First-principles data

When Sb4In2Se3S5Cl2 (space group P1) is calculated with PET-OMAD-S (machine-learned potential), the bulk modulus B0 is 45 GPa.
When ScHfRuIr (space group Imm2) is calculated with r²SCAN, the bulk modulus B0 is 195 GPa.
We ran PBEsol on SrCa2Cu3O6 (space group C2/m) and found that its bulk modulus B0 is 129 GPa.
We ran PBEsol on Sc2Zr3Zn2 (space group R3m) and found that its bulk modulus B0 is 88 GPa.
When HfS2 (space group Fd-3m) is calculated with PBEsol, the bulk modulus B0 is 45 GPa. Experiment gives HfS2 (P-3m1) a bulk modulus of 31.9 GPa.
We ran r²SCAN on MoO3 (space group P4/nmm) and found that its bulk modulus B0 is 114 GPa.
When Zr6C3N (space group C2) is calculated with r²SCAN, the bulk modulus B0 is 170 GPa.
We ran PBEsol on MgAuSb (space group F-43m) and found that its bulk modulus B0 is 80 GPa.
When YNiGa2 (space group Cmcm) is calculated with MACE-MPA-0 (machine-learned potential), the bulk modulus B0 is 84 GPa.
We ran PET-OMat-S (machine-learned potential) on CsRbCdPb (space group Ama2) and found that its bulk modulus B0 is 9 GPa.
When XA-type Mn2FeAl is calculated with PBEsol (remark: doubtful), the bulk modulus B0 is 175 GPa.
When CoPtSe4 (space group P2/m) is calculated with rVV10, the bulk modulus B0 is 62 GPa.
We ran r²SCAN on Cs2ZnSnTe2Se2 (space group C2) and found that its bulk modulus B0 is 19 GPa.
When BeZnTeS (space group Cm) is calculated with PET-MAD-S 1.6 (machine-learned potential), the bulk modulus B0 is 63 GPa.
When ScZrSnC (space group P63mc) is calculated with PBEsol, the bulk modulus B0 is 119 GPa.
We ran PET-OMat-S (machine-learned potential) on V5Ru3 (space group Cmmm) and found that its bulk modulus B0 is 229 GPa.
When Mn3Co2 (space group C2/c) is calculated with MEAM (force field), the bulk modulus B0 is 167 GPa.
We ran PET-OMat-S (machine-learned potential) on Ni2SeTe2 (space group P-1) and found that its bulk modulus B0 is 54 GPa.
We ran PBEsol on K2PtSb2 (space group Cmcm) and found that its bulk modulus B0 is 19 GPa.
We ran MACE-MPA-0 (machine-learned potential) on Zr2TaVNb12 (space group Imm2) and found that its bulk modulus B0 is 144 GPa.
When NbMo2Pt2Si6 (space group Cm) is calculated with PET-OMAD-S (machine-learned potential), the bulk modulus B0 is 192 GPa.
When TaAlCoCu3 (space group R3m) is calculated with EAM (force field), the bulk modulus B0 is 131 GPa.
We ran PBEsol on BeTl2SiTe4 (space group I-42m) and found that its bulk modulus B0 is 30 GPa.
We ran r²SCAN on Pd2Pt3Te (space group C2/m) and found that its bulk modulus B0 is 184 GPa.